Relaxed structures from a DFT study of Al on Si's site next to interstitial O in SiC (P63mc); 4H polytype, on the Si site with 4 C at 1.88 to 1.89 Å and the C site with 4 Si at 1.88 to 1.90 Å

They can include metastable forms, forms that only their symmetry keeps from distorting, and reference structures, such as a clean host or a free molecule. Many lattices were held, and may come from another functional. Learned potentials proposed many of the starting structures, and made any amorphous part.

A supercell with the defect (1 Al, 80 C, 1 O and 79 Si atoms, charge +1), relaxed in r2SCAN:
161
Lattice="-6.1558 10.6622 0 7.6948 -2.6655 -10.0772 -12.3116 -5.3311 0" pbc="T T T"
Si -3.052 -5.346 -10.065
Si -1.525 -2.665 -10.07
Si 0.001 0 -10.075
Si 3.041 -0.035 -10.075
Si 6.157 -0.029 -10.069
Si 1.525 2.662 -10.075
Si -4.456 -2.789 -9.93
Si 4.456 2.524 -9.939
C -6.15 -5.333 -8.191
C -3.066 -5.342 -8.18
C -1.535 -2.67 -8.181
C 1.535 -2.669 -8.195
C 4.616 -2.662 -8.198
C -9.23 -0.006 -8.195
C -3.079 -0.004 -8.19
C -0.003 -0.002 -8.187
C 3.061 -0.006 -8.192
C -10.767 2.663 -8.197
C -7.691 2.654 -8.2
C -4.616 2.659 -8.201
C -1.542 2.663 -8.195
C 1.531 2.661 -8.187
C -6.156 5.327 -8.192
C -3.079 5.331 -8.196
C -0.001 5.33 -8.196
C -7.731 -2.706 -8.098
C -4.578 -2.705 -8.09
C -6.153 -0.062 -8.146
Si -4.61 -6.228 -7.556
Si 0.004 -3.56 -7.558
Si -1.54 -0.89 -7.554
Si 1.528 -0.898 -7.556
Si 4.611 -0.881 -7.578
Si -9.23 1.771 -7.564
Si -6.153 1.764 -7.564
Si -3.08 1.775 -7.561
Si -0.011 1.775 -7.557
Si -7.684 4.427 -7.555
Si -4.619 4.437 -7.57
Si -1.542 4.44 -7.573
Si 1.538 4.442 -7.568
Si -3.082 7.107 -7.575
Si 0.003 7.109 -7.577
Si -6.155 -3.577 -7.517
Si -3.038 -3.583 -7.503
Si -7.707 -0.9 -7.539
Si -4.603 -0.899 -7.535
Si 3.035 1.753 -7.513
C -7.698 -6.178 -5.702
C -10.772 -0.885 -5.672
C -1.54 -0.89 -5.66
C 1.535 -0.888 -5.664
C -12.312 1.788 -5.686
C -9.232 1.776 -5.67
C -6.155 1.772 -5.668
C -3.079 1.778 -5.665
C -0.006 1.78 -5.662
C -10.772 4.446 -5.664
C -7.692 4.437 -5.661
C -4.623 4.439 -5.674
C -1.541 4.444 -5.677
C -6.156 7.105 -5.665
C -3.08 7.116 -5.684
C -3.064 -3.563 -5.629
C -9.254 -3.549 -5.641
C -6.155 -3.545 -5.644
C -7.703 -0.889 -5.649
C -4.61 -0.89 -5.647
Si -10.768 2.666 -5.05
Si -3.089 5.33 -5.083
Si 0.006 5.335 -5.083
Si -1.54 8.049 -5.122
Si -6.153 -5.319 -5.045
Si -7.703 -2.662 -5.028
Si -4.608 -2.663 -5.026
Si -1.53 -2.665 -5.027
Si -9.236 0.005 -5.036
Si -6.156 -0.003 -5.037
Si -3.074 0.002 -5.034
Si -0.003 0.002 -5.038
Si 3.07 0.01 -5.043
Si -7.694 2.662 -5.042
Si -4.616 2.663 -5.046
Si -1.543 2.668 -5.045
Si 1.526 2.675 -5.033
Si -9.228 5.322 -5.027
Si -6.156 5.331 -5.04
Si -4.621 7.996 -5.048
C -13.851 2.763 -3.263
C -9.24 -5.302 -3.166
C -12.322 0.019 -3.171
C -6.158 0.005 -3.15
C -10.767 2.667 -3.162
C -7.692 2.666 -3.154
C -4.615 2.673 -3.155
C -3.072 5.343 -3.171
C -12.307 5.359 -3.168
C -4.621 7.997 -3.161
C -7.699 -2.654 -3.146
C -4.613 -2.655 -3.146
C -10.784 -2.644 -3.148
C -9.244 0.008 -3.145
C -3.076 0.007 -3.148
C 0 0.005 -3.15
C -1.54 2.673 -3.148
C -9.23 5.329 -3.144
C -6.148 5.333 -3.149
C -7.692 8 -3.144
Si -13.854 0.987 -2.843
Si -10.779 -4.425 -2.526
Si -7.694 -4.431 -2.526
Si -12.322 -1.765 -2.526
Si -9.236 -1.768 -2.517
Si -6.155 -1.772 -2.519
Si -3.075 -1.771 -2.518
Si -10.78 0.901 -2.52
Si -7.696 0.892 -2.52
Si -4.618 0.89 -2.525
Si -1.538 0.89 -2.52
Si -15.415 3.594 -2.548
Si -12.285 3.594 -2.549
Si -9.228 3.554 -2.517
Si -6.156 3.555 -2.524
Si -3.075 3.556 -2.529
Si -10.765 6.233 -2.522
Si -7.691 6.222 -2.52
Si -4.612 6.227 -2.523
Si -6.156 8.888 -2.517
O -13.849 1.418 -1.174
C -15.492 3.635 -0.684
C -12.204 3.639 -0.684
C -10.788 -4.42 -0.632
C -12.305 -1.814 -0.624
C -9.232 -1.772 -0.621
C -6.156 -1.775 -0.626
C -10.787 0.887 -0.612
C -7.696 0.891 -0.625
C -4.625 0.875 -0.63
C -1.538 0.881 -0.626
C -9.217 3.549 -0.624
C -3.095 3.495 -0.623
C -6.156 3.552 -0.628
C -13.848 6.226 -0.631
C -7.691 6.221 -0.626
C -4.6 6.211 -0.616
C -10.75 6.252 -0.63
C -9.232 8.894 -0.626
C -6.167 8.879 -0.625
C -13.851 0.453 -0.251
Si -7.691 -2.665 -0.002
Si -6.164 -0.007 -0.003
Si -3.079 -0.002 -0.005
Si -16.928 2.682 -0.007
Si -10.769 2.686 -0.003
Al -13.847 2.93 -0.013
Si -9.232 5.331 -0.006
Si -15.411 5.357 -0.017
Si -12.279 5.365 -0.02
Si -10.766 8.01 -0.006
Si -7.701 7.998 -0.005
Si -6.155 10.656 -0.005
